According to optB88-vdW, Pt24HfIn15 (P-6m2) has a density of states within about 0.4 eV of the Fermi level of 0.250 states/eV per atom.
At the DFT-r2SCAN level, a Mo3 Ta1 Ti2(110) slab (P4mm, tetragonal) (8.9 Å thick) shows a work function of 4.6 eV.
At the DFT-r2SCAN level, Ir2AuSi2 (I4/mmm) shows a lattice constant a of 3.666 Å and a lattice constant c of 11.40 Å.
At the DFT-HSE06 level, the (001) surface of TaIr (I41/amd) (10.4 Å film) (remark: doubtful: it includes the strain energy of another functional's geometry) shows a surface energy of 3.0 J/m2.
According to DFT-PBEsol, HfRu6Zn (P-6m2) has a volume of 14 Å³/atom.
According to DFT-r2SCAN, the (110) surface of FeCr2Se4 (C2/m) (17.0 Å film) (remark: doubtful: it includes the strain energy of another functional's geometry) has a surface energy of 0.6 J/m2.
At the vdW-DF3-opt1 level, a Br2 Cs1 F1 Sn1(010) slab (P2₁/m, monoclinic) (8.7 Å thick) (remark: doubtful: the cells may differ in a second way, such as a distortion that only some of them made, so their differences needn't come from the stated change) shows an electron affinity of 2.7 eV.
According to DFT-PBEsol, Ni3 Pd1 Sn4 Sr2 (P4̄m2, tetragonal) has a density of states within about 0.4 eV of the Fermi level of 0.605 states/eV per atom.
At the MACE-MPA-0 (machine-learned potential) level, a P-on-Te substitution (site 1 of 2) in ordered BeSe₀.₂₅Te₀.₇₅ (P4̄m2, tetragonal) (substituted fraction x = 1/24) shows a substitution energy of 0.3 eV.
According to DFT-PBEsol, RbNaCdTe2 (Cccm) has an elastic Debye temperature of 122.2 K.
At the r2SCAN+rVV10 level, a Pb-on-In substitution in In1 La1 Ni2 (Pmma, orthorhombic) (substituted fraction x = 1/8) shows a substitution energy of 0.2 eV.
According to DFT-HSE06, a Zr-on-Sr substitution in Pd1 Sn3 Sr1 (I4mm, tetragonal) (substituted fraction x = 1/5) (remark: doubtful: it includes the strain energy of another functional's geometry) has a substitution energy of 2.7 eV.